Simulation summary

Task: estimate the r²SCAN with semicore states result for a Zn atom (bonded to 4 O at 1.89 to 2.31 Å) in a-InGaZnO4 at a low density of 5.24 g/cm³ (quenched sample no. 8, free of defects) (remark: such values missed their lab check; a learned potential made the glass; the sign means little, as η is near 1).
Answer: C_Q (e²qQ/h) of ⁶⁷Zn 36.9 MHz